Computed values

Q: What does r2SCAN give for Hf3NiIr2GaAl2 (Amm2)?
A: The interband part of Im ε(ω) at a photon energy of 0.5 eV is 24, the interband part of Im ε(ω) at a photon energy of 0.75 eV is 20, the interband part of Im ε(ω) at a photon energy of 1 eV is 25, the interband part of Im ε(ω) at a photon energy of 1.25 eV is 33, the interband part of Im ε(ω) at a photon energy of 1.5 eV is 37 and the interband part of Im ε(ω) at a photon energy of 2 eV is 22.

Q: What does r2SCAN give for V<sub>7</sub>Al (Cmmm)?
A: The interband part of Im ε(ω) at a photon energy of 0.5 eV is 111, the interband part of Im ε(ω) at a photon energy of 0.75 eV is 70, the interband part of Im ε(ω) at a photon energy of 1 eV is 60, the interband part of Im ε(ω) at a photon energy of 1.25 eV is 42, the interband part of Im ε(ω) at a photon energy of 1.5 eV is 32 and the interband part of Im ε(ω) at a photon energy of 2 eV is 22.

Q: What does r2SCAN give for LaAgSn (P63mc)?
A: The 5d orbital population per La atom (occupied states) is 2.1, the band center ε_5d − E<sub>F</sub> of occupied La states is -2.43 eV, the 4f orbital population per La atom (occupied states) is 0.2, the band center ε_4f − E<sub>F</sub> of occupied La states is -1.81 eV, the 4d orbital population per Ag atom (occupied states) is 9.7 and the band center ε_4d − E<sub>F</sub> of occupied Ag states is -5.28 eV.

Task: estimate the r²SCAN+rVV10 result for C7H3NO6U (P212121).
Answer: total magnetic moment per atom 0.00 μB per atom